First-principles data

Cs2Al2SiAs4 (space group Ibam, no. 72); r2SCAN+rVV10; calculated smallest direct band-gap energy E_g,dir 1.75 eV